Computed values

1. α-cristobalite SiO2(101) with 4.9 single silanols per nm², band of the O-H stretch of weakly hydrogen-bonded OH bonded to Si (the lower in wavenumber of 2 such; one mode per cell) at the reacting site after the step Hf-O-H* + AlMe3 → Hf-O-AlMe2* + CH4 (earlier: HfCl4 binds at O-H and loses Cl as HCl, then H2O replaces the grafted group's Cl with OH, releasing HCl (three times)), 1.6 nm² cell: r2SCAN+rVV10 (remark: such values missed their lab check in r2SCAN+rVV10; the product may have lower forms) harmonic wavenumber 3700 cm-1, harmonic wavenumber with D in place of H 2694 cm-1
2. Ru(0001) + 1/4 ML O (hcp hollows, 2×2), band of the rock of CH3 bonded to Al (mixed with the rock of CH3 bonded to Al and Ru; the lower in wavenumber of 2 such; one mode per cell) at the reacting site after the step AlMe3 → AlMe2* + Me*, 1.0 nm² surface cell: rev-vdW-DF2 (remark: such values missed their lab check in r2SCAN+rVV10; the product may have lower forms) harmonic wavenumber 646 cm-1
3. hydroxylated (001) surface of monoclinic HfO₂ with 7.6 bridging OH groups per nm², band of the Mo-Cl stretch of Cl bonded to Mo (one mode per cell) at the reacting site after the step O-H* + MoO2Cl2 → O-MoO2Cl* + HCl, 1.1 nm² surface cell: r2SCAN+rVV10 (remark: such values missed their lab check in r2SCAN+rVV10; the product may have lower forms; less sure, as it couples to atoms that were held) harmonic wavenumber 321 cm-1, harmonic wavenumber with D in place of H 319 cm-1
4. β-Si3N4(0001) with 6.0 NH2 and 6.0 NH per nm², band of the wag of NH2 bonded to Hf and Si (mixed with the twist of NH2 bonded to Hf and Si; the highest in wavenumber of 4 such; one mode per cell) at the reacting site after the step N-H* + HfBr4 → N-HfBr3* + HBr, 1.5 nm² cell: r2SCAN+rVV10 (remark: such values missed their lab check in r2SCAN+rVV10; the product may have lower forms) harmonic wavenumber 1076 cm-1
5. bixbyite In2O3 (Ia-3), N on O's site next to Ti on In's site, charge +2, C1 symmetry, local vibrational mode: the 2nd highest of 2: PBEsol at r2SCAN's lattice (remark: its lab check passed, but had no case like this; may lie within the host's longitudinal optical band) harmonic wavenumber 644 cm-1
6. a-InGaZnO₄ terminated by OH at an areal density of 6.9 nm⁻², band of the O-H stretch of hydrogen-bonded OH bonded to Ga (one mode per cell) at the reacting site after the step O-H* + Si(OEt)4 → O-Si(OEt)3* + EtOH, 1.2 nm² surface cell: r2SCAN+rVV10 (remark: such values missed their lab check in r2SCAN+rVV10; one small patch, and a learned potential made the glass; the product may have lower forms) harmonic wavenumber 3636 cm-1, harmonic wavenumber with D in place of H 2648 cm-1
7. Si(100)-(2×1):H with one H bonded to each Si of every dimer, band of the antisymmetric Al-C stretch of CH3 bonded to Al (one mode per cell) at the reacting site after the step Si-H* + AlMe3 → Si-AlMe2* + CH4, 1.2 nm² surface cell: rev-vdW-DF2 (remark: the product may have lower forms) harmonic wavenumber 679 cm-1
8. wurtzite GaN (P6₃mc, #186), complex formed by B on the Ga site and Ca on the Ga site, charge -1, Cs symmetry, local vibrational mode: the 7th highest of 8 found about its light atoms, in a phonon gap: DFT (r2SCAN) (remark: its lab check passed, but had no case like this; the structure may be metastable in r2SCAN) harmonic wavenumber 450 cm-1, harmonic wavenumber (¹⁰B in place of ¹¹B at the defect's B) 454 cm-1
9. pristine Mo(110) slab, band of the Mo-C stretch of C bonded to three Mo, O and W (mixed with the skeletal bend at C bonded to O and W; skeletal bend at W bonded to five C and four Mo; the higher in wavenumber of 2 such; one mode per cell) at the reacting site after the step W(CO)6 → W(CO)5* + CO*, 1.1 nm² surface cell: r2SCAN+rVV10 (remark: such values missed their lab check in r2SCAN+rVV10; the product may have lower forms) harmonic wavenumber 459 cm-1
10. AlN(0001), with NH2 on three in four of the top Al atoms and NH3 on the rest, band of the Al-N stretch of NH3 bonded to Al (mixed with the motion of the slab's own bonds; wag of NH2 bonded to Al; 5 modes per cell), 1.0 nm² cell: rev-vdW-DF2 (remark: the slab has an unscreened polarization field) harmonic wavenumber (intensity-weighted mean) 573 cm-1
11. MgO (Fm-3m), Al on Mg's site next to B on Mg's site, charge +1, Cs symmetry, local vibrational mode: the 3rd highest of 3: RPBE at r2SCAN's lattice (remark: its lab check passed, but had no case like this) harmonic wavenumber 766 cm-1